Calculated properties

ReWNb$_2$S$_8$ in Pm; rVV10; enthalpy of formation -1.01 eV/atom
PtCs$_2$Cl$_4$IBr in I4mm; PBEsol; enthalpy of formation -1.26 eV/atom